Zn2Sr2As3 in C2/m was studied in r2SCAN, where its electron Frohlich coupling equals 0.411, its electron polaron binding equals 9.7 meV, its electron polaron mass equals 0.22 m_e, its hole Frohlich coupling equals 0.632, its hole polaron binding equals 15 meV and its hole polaron mass equals 0.42 m_e.

Within r2SCAN, Bi2Ba3TeO9 in P-3c1 is found to have an electron Frohlich coupling of 2.25, an electron polaron binding of 117 meV, an electron polaron mass of 0.89 m_e, a hole Frohlich coupling of 3.41, a hole polaron binding of 183 meV and a mean longitudinal polar phonon of 51 meV.

Within r2SCAN, CaCs2F4 in I4/mmm is found to have an electron Frohlich coupling of 4.77, an electron polaron binding of 165 meV, an electron polaron mass of 1.7 m_e and a mean longitudinal polar phonon of 32 meV.

Within r2SCAN+rVV10 and r2SCAN, Y2CBr2 in R-3m is found to have an electron Frohlich coupling of 1.63, an electron polaron binding of 74 meV, an electron polaron mass of 0.85 m_e and a mean longitudinal polar phonon of 46 meV.

diindium pentatelluride (In2Te5) in I4/m was studied in r2SCAN+rVV10 and r2SCAN, where its electron Frohlich coupling equals 0.600, its electron polaron binding equals 11 meV, its electron polaron mass equals 0.39 m_e, its hole Frohlich coupling equals 0.662, its hole polaron binding equals 12 meV and its hole polaron mass equals 0.46 m_e.

Within r2SCAN, sodium metagermanate (Na2GeO3) in Cmc21 is found to have an electron Frohlich coupling of 2.14, an electron polaron binding of 132 meV, an electron polaron mass of 0.66 m_e and a mean longitudinal polar phonon of 60 meV.

BaAg2SnSe3S in P1 was studied in r2SCAN+rVV10 and r2SCAN, where its electron Frohlich coupling equals 0.990, its electron polaron binding equals 18 meV, its electron polaron mass equals 0.32 m_e, its hole Frohlich coupling equals 1.18, its hole polaron binding equals 21 meV and its hole polaron mass equals 0.48 m_e.

InPO4 in Pnma was studied in r2SCAN, where its electron Frohlich coupling equals 2.35, its electron polaron binding equals 136 meV, its electron polaron mass equals 0.66 m_e and its mean longitudinal polar phonon equals 56 meV.